Computed values

- gas-phase protonolysis of the Cp ligand of Ir(cod)Cp by N2H4, forming Ir(NH2NH)(cod) and CpH, cod: 1,5-cyclooctadiene: ωB97X-D3(BJ) Ir-N distance (new bond in the first product) 2.01 Å, Ir-N Mayer bond order (new bond in the first product) 1.26, Hirshfeld charge on the Ir in the first product 0.14 e, H-C distance (new bond in the second product) 1.11 Å, H-C Mayer bond order (new bond in the second product) 0.92